{"formula": "HfTi2N2", "sg": "Immm", "xc": "r²SCAN", "volume [Å³ per atom]": 12}
{"formula": "tetragonal Ga2SbP", "sg": "P-4m2", "xc": "HSE06", "calculated least direct gap [eV]": 0.82, "density [g/cm³]": 4.97, "energy above competing phases [meV/atom]": 78}